DFT results

## α-quartz SiO2(10-10) covered with vicinal silanols at a density of 7.6 nm⁻², gain peak (mostly the umbrella of CH3 bonded to Si) in the infrared difference spectrum (after less before, reacting groups only, field normal to the surface, 20 cm-1 line width) of the step O-H* + SiMe3(NMe2) → O-SiMe3* + HNMe2, 1.3 nm² cell
r²SCAN+rVV10 results
remark: not checked against measurements; the product may have lower forms
IR intensity gain per cell, expressed as a single line of equal peak height: 16 km/mol